| Compound | Theory | Remark | Result |
|---|---|---|---|
| amorphous Si94Zr6 oxynitride with 91% N | r²SCAN with HSE06's shift | a learned potential made the glass | calculated Tauc band gap 3.748 eV; RI at 633 nm 2.080 |
| a-B0.51Si0.49O1.226N0.346 | r²SCAN with HSE06's shift | a learned potential made the glass | calculated Tauc band gap 5.756 eV; RI at 633 nm 1.562 |
| a-Ge43As9Te25Se23 | r²SCAN with HSE06's shift | a learned potential made the glass; this method failed a lab check: Tauc gap, between like materials | calculated Tauc band gap 0.544 eV |
| amorphous Hf74Al26 oxynitride with 34% N | r²SCAN with HSE06's shift | a learned potential made the glass | calculated Tauc band gap 3.857 eV; RI at 633 nm 2.261 |